DFT-r2SCAN gives an O atom (bonded to 2 In and 1 Ga; 2.97 Å from the defect) at an O vacancy holding one H (charge +1; as H on metal; the missing O was bonded to 2 In and 1 Ga; nearest metals Ga at 1.9 Å, In at 2.1 Å, In at 2.5 Å, Ga at 3.3 Å and In at 3.7 Å) in a-InGaZnO4 at a low density of 4.75 g/cm³ (remark: not checked against measurements; a learned potential made the glass; without the cell's charged background, about 0.2 eV higher per unit of positive charge; with the core hole its sign may differ) an O 1s XPS binding energy shift (initial-state approximation) referenced to the mean of all O sites in the defect-free film of 0.41 eV and an O 1s BE shift (initial state only, same atom, defective minus pristine) of 0.43 eV.
DFT-r2SCAN gives an O atom (bonded to 1 In, 1 Ga and 1 Zn; 2.69 Å from the defect) at interstitial H (charge +1; as a hydroxyl; nearest metals Ga at 2.4 Å, Zn at 2.5 Å, Zn at 2.6 Å, Zn at 2.8 Å and Ga at 2.9 Å) in a-In–Ga–Zn–O with cation ratio In:Ga:Zn = 1:1:2 (remark: not checked against measurements; a learned potential made the glass; without the cell's charged background, about 0.2 eV higher per unit of positive charge; with the core hole its sign may differ) an O 1s XPS binding energy shift (initial-state approximation) referenced to the mean of all O sites in the defect-free film of -0.16 eV and an O 1s BE shift (initial state only, same atom, defective minus pristine) of 0.10 eV.
DFT-r2SCAN predicts that an O atom (bonded to 3 In; 3.18 Å from the defect) at interstitial H (charge +1; as a hydroxyl; nearest metals Zn at 2.3 Å, In at 2.6 Å, In at 2.6 Å, Zn at 2.6 Å and In at 2.9 Å) in amorphous In-Zn oxide (In:Zn = 2:1) (remark: not checked against measurements; a learned potential made the glass; without the cell's charged background, about 0.2 eV higher per unit of positive charge; with the core hole its sign may differ) has an O 1s XPS binding energy shift (initial-state approximation) referenced to the mean of all O sites in the defect-free film of -0.28 eV and an O 1s BE shift (initial state only, same atom, defective minus pristine) of 0.03 eV.
DFT-r2SCAN gives an O atom (bonded to 1 In, 1 Ga and 1 Zn; 3.23 Å from the defect) at interstitial H (charge +1; as a hydroxyl; nearest metals Ga at 2.4 Å, Zn at 2.5 Å, Zn at 2.6 Å, Zn at 3.1 Å and Ga at 3.2 Å) in a-In–Ga–Zn–O with cation ratio In:Ga:Zn = 5:1:3 (remark: not checked against measurements; a learned potential made the glass; includes a lasting rearrangement of the glass; without the cell's charged background, about 0.2 eV higher per unit of positive charge; with the core hole its sign may differ) an O 1s XPS binding energy shift (initial-state approximation) referenced to the mean of all O sites in the defect-free film of 0.28 eV and an O 1s BE shift (initial state only, same atom, defective minus pristine) of -0.05 eV.
DFT-r2SCAN gives an O atom (bonded to 3 Ga; 2.85 Å from the defect) at an O vacancy holding one H (charge -1; as H on metal; the missing O was bonded to 3 Ga; nearest metals Ga at 1.8 Å, Ga at 1.9 Å, Ga at 2.4 Å, Ga at 3.3 Å and Ga at 3.6 Å) in amorphous Ga2O3 (remark: not checked against measurements; a learned potential made the glass; metals trap two of the electrons, and in HSE06 such forms are almost never as stable as charge +1; without the cell's charged background, about 0.2 eV higher per unit of positive charge; with the core hole its sign may differ) an O 1s XPS binding energy shift (initial-state approximation) referenced to the mean of all O sites in the defect-free film of -0.16 eV and an O 1s BE shift (initial state only, same atom, defective minus pristine) of 0.24 eV.
DFT-r2SCAN gives an O atom (bonded to 1 In, 1 Ga and 1 Zn; 2.97 Å from the defect) at interstitial H (charge -1; as H on metal; nearest metals In at 1.9 Å, In at 2.1 Å, In at 3.0 Å, Zn at 3.3 Å and Ga at 3.6 Å) in a-In–Ga–Zn–O with cation ratio In:Ga:Zn = 4:2:3 (remark: not checked against measurements; a learned potential made the glass; usually not the lowest form at this charge; without the cell's charged background, about 0.2 eV higher per unit of positive charge; with the core hole its sign may differ) an O 1s XPS binding energy shift (initial-state approximation) referenced to the mean of all O sites in the defect-free film of -0.11 eV and an O 1s BE shift (initial state only, same atom, defective minus pristine) of -0.03 eV.
DFT-r2SCAN predicts that an O atom (bonded to 3 Ga and 1 Zn; to 2 Ga and 1 Zn without the defect; 2.95 Å from the defect) at an O vacancy (charge 0; the missing O was bonded to 1 Ga and 3 Zn; nearest metals Zn at 1.5 Å, Zn at 1.6 Å, Zn at 1.9 Å, Ga at 2.6 Å and Zn at 3.1 Å) in a-In–Ga–Zn–O with cation ratio In:Ga:Zn = 1:3:6 (remark: not checked against measurements; a learned potential made the glass; includes a lasting rearrangement of the glass; with the core hole its sign may differ) has an O 1s XPS binding energy shift (initial-state approximation) referenced to the mean of all O sites in the defect-free film of 0.43 eV and an O 1s BE shift (initial state only, same atom, defective minus pristine) of 0.27 eV.
DFT-r2SCAN predicts that an O atom (bonded to 3 Ga; 3.59 Å from the defect) at an O vacancy (charge 0; the missing O was bonded to 2 In and 1 Ga; nearest metals In at 2.2 Å, In at 2.3 Å, Ga at 2.9 Å, In at 3.0 Å and Zn at 3.4 Å) in a-In–Ga–Zn–O with cation ratio In:Ga:Zn = 2:3:1 (remark: not checked against measurements; a learned potential made the glass; it may ionize in a larger cell; with the core hole its sign may differ) has an O 1s XPS binding energy shift (initial-state approximation) referenced to the mean of all O sites in the defect-free film of -0.16 eV and an O 1s BE shift (initial state only, same atom, defective minus pristine) of -0.01 eV.
DFT-r2SCAN predicts that an O atom (bonded to 4 In; 3.75 Å from the defect) at an O vacancy holding two H (charge 0; as two H on metals; the missing O was bonded to 1 In and 2 Ga; nearest metals Ga at 1.8 Å, In at 2.2 Å, Ga at 2.5 Å, Ga at 2.9 Å and Ga at 3.5 Å) in amorphous indium-gallium oxide (3:1 In:Ga) (remark: not checked against measurements; a learned potential made the glass; with the core hole its sign may differ) has an O 1s XPS binding energy shift (initial-state approximation) referenced to the mean of all O sites in the defect-free film of -0.21 eV and an O 1s BE shift (initial state only, same atom, defective minus pristine) of 0.07 eV.
DFT-r2SCAN gives an O atom (neighbours In at 2.03 Å (which has 4 O), In at 2.09 Å (5 O), In at 2.17 Å (5 O); 3.52 Å from the defect) at interstitial H (charge -1; as H on metal; nearest metals In at 1.8 Å, In at 2.0 Å, In at 3.1 Å, In at 3.4 Å and In at 3.4 Å) in amorphous In2O3 (a-In2O3) (remark: not checked against measurements; a learned potential made the glass; usually not the lowest form at this charge; includes a lasting rearrangement of the glass; without the cell's charged background, about 0.2 eV higher per unit of positive charge; with the core hole its sign may differ) an O 1s XPS binding energy shift (initial-state approximation) referenced to the mean of all O sites in the defect-free film of -0.28 eV and an O 1s BE shift (initial state only, same atom, defective minus pristine) of -0.29 eV.
DFT-r2SCAN predicts that an O atom (bonded to 3 Ga; 2.86 Å from the defect) at an O vacancy (charge 0; the missing O was bonded to 1 In and 1 Ga; nearest metals Ga at 1.6 Å, In at 1.7 Å, Ga at 2.8 Å, Zn at 3.0 Å and Ga at 3.7 Å) in a-In–Ga–Zn–O with cation ratio In:Ga:Zn = 1:4:1 (remark: not checked against measurements; a learned potential made the glass; with the core hole its sign may differ) has an O 1s XPS binding energy shift (initial-state approximation) referenced to the mean of all O sites in the defect-free film of 0.13 eV and an O 1s BE shift (initial state only, same atom, defective minus pristine) of -0.02 eV.
DFT-r2SCAN predicts that an O atom (bonded to 1 Ga and 2 Zn; 3.49 Å from the defect) at an O vacancy (charge 0; the missing O was bonded to 1 In, 2 Ga and 1 Zn; nearest metals Ga at 1.6 Å, In at 1.6 Å, Zn at 1.9 Å, Ga at 3.2 Å and Ga at 3.2 Å) in a-In–Ga–Zn–O with cation ratio In:Ga:Zn = 1:2:1 (remark: not checked against measurements; a learned potential made the glass; includes a lasting rearrangement of the glass; with the core hole its sign may differ) has an O 1s XPS binding energy shift (initial-state approximation) referenced to the mean of all O sites in the defect-free film of -0.20 eV and an O 1s BE shift (initial state only, same atom, defective minus pristine) of 0.16 eV.
DFT-r2SCAN predicts that an O atom (bonded to 1 In, 1 Ga and 1 Zn; 3.51 Å from the defect) at interstitial H (charge -1; as H on metal; nearest metals In at 1.8 Å, In at 2.1 Å, Ga at 3.3 Å, Zn at 3.4 Å and In at 3.6 Å) in amorphous In-Ga-Zn oxide (In:Ga:Zn = 2:2:1) (remark: not checked against measurements; a learned potential made the glass; usually not the lowest form at this charge; without the cell's charged background, about 0.2 eV higher per unit of positive charge; with the core hole its sign may differ) has an O 1s XPS binding energy shift (initial-state approximation) referenced to the mean of all O sites in the defect-free film of -0.51 eV and an O 1s BE shift (initial state only, same atom, defective minus pristine) of -0.06 eV.
DFT-r2SCAN gives an O atom (bonded to 2 Ga and 1 Zn; 3.16 Å from the defect) at an O vacancy (charge +2; the missing O was bonded to 2 Ga and 1 Zn; nearest metals Ga at 2.3 Å, Zn at 2.7 Å, Ga at 3.2 Å, Ga at 3.4 Å and Zn at 3.5 Å) in a-In–Ga–Zn–O with cation ratio In:Ga:Zn = 1:3:2 (remark: not checked against measurements; a learned potential made the glass; without the cell's charged background, about 0.2 eV higher per unit of positive charge; with the core hole its sign may differ) an O 1s XPS binding energy shift (initial-state approximation) referenced to the mean of all O sites in the defect-free film of 0.34 eV and an O 1s BE shift (initial state only, same atom, defective minus pristine) of 0.12 eV.
DFT-r2SCAN predicts that an O atom (bonded to 2 In and 2 Zn; 2.88 Å from the defect) at interstitial H (charge +1; as a hydroxyl; nearest metals Zn at 2.5 Å, Zn at 2.6 Å, In at 2.6 Å, In at 2.6 Å and In at 2.8 Å) in amorphous In-Ga-Zn oxide (In:Ga:Zn = 5:1:6) (remark: not checked against measurements; a learned potential made the glass; without the cell's charged background, about 0.2 eV higher per unit of positive charge; with the core hole its sign may differ) has an O 1s XPS binding energy shift (initial-state approximation) referenced to the mean of all O sites in the defect-free film of 0.14 eV and an O 1s BE shift (initial state only, same atom, defective minus pristine) of 0.08 eV.
DFT-r2SCAN predicts that an O atom (bonded to 3 In and 1 Ga; 3.32 Å from the defect) at an O vacancy (charge +2; the missing O was bonded to 3 In; nearest metals In at 2.6 Å, In at 2.6 Å, In at 2.7 Å, In at 3.1 Å and In at 3.5 Å) in a-In–Ga–Zn–O with cation ratio In:Ga:Zn = 3:1:1 (remark: not checked against measurements; a learned potential made the glass; without the cell's charged background, about 0.2 eV higher per unit of positive charge; with the core hole its sign may differ) has an O 1s XPS binding energy shift (initial-state approximation) referenced to the mean of all O sites in the defect-free film of 0.10 eV and an O 1s BE shift (initial state only, same atom, defective minus pristine) of 0.15 eV.